Simulation summary

H-covered GaN(0001) surface with (2×2) periodicity and N adatoms, neutral Mg atom on Ga's site, 1.05 nm² cell by HSE06-D3(BJ)//r2SCAN+rVV10 (remark: r2SCAN+rVV10 missed its lab check; the dopant has lost some of that site's bonds; the polar slab has an unscreened field) -> segregation energy from the fifth atomic layer to the top atomic layer (a site that bears an adatom) (negative if favourable) -1.36 eV